Crystal & Space group & Case & Functional & Remark & Result \\
\hline
GaB3N4 & Imm2 & at 8 GPa & r2SCAN+D3(BJ) & - & maximum first-shell bond length around boron 1.571 Å; ΔV/V -12.98 % \\
B$_{3}$P$_{2}$As & Pmm2 & external pressure of 8 GPa & DFT (PBEsol) & - & maximum first-shell bond length around boron 2.027 Å; ΔV/V -4.483 % \\
Al3BNP3 & Cm & -2% biaxial strain in the (010) plane & DFT (r2SCAN) & - & maximum first-shell bond length around boron 1.595 Å; strain perpendicular to the (010) plane 1.245 % \\
PuRuB$_{4}$ & Cmmm & under uniaxial strain of +2% in the [010] direction & DFT (PBEsol) & not the ground state & maximum first-shell bond length around boron 1.883 Å; strain averaged over the two transverse directions -0.382 % \\
FeB-type MnB & Pnma & +0.75% biaxial strain in the (010) plane & DFT (r2SCAN) & - & maximum first-shell bond length around boron 1.797 Å; strain perpendicular to the (010) plane -0.405 % \\
Cr$_{2}$B$_{3}$ & Cmcm & under uniaxial strain of +1% in the [010] direction & DFT (r2SCAN) & - & maximum first-shell bond length around boron 1.766 Å; strain averaged over the two transverse directions -0.221 % \\
UBC (uranium borocarbide) & Cmcm & (001) biaxial strain, ε = +0.8% & DFT (r2SCAN) & - & maximum first-shell bond length around boron 1.581 Å; strain perpendicular to the (001) plane -0.657 % \\
C$_{4}$H$_{16}$B$_{5}$NO$_{11}$ & P1 & (001) biaxial strain, ε = +0.75% & HSE06+D3 & - & maximum first-shell bond length around boron 1.481 Å \\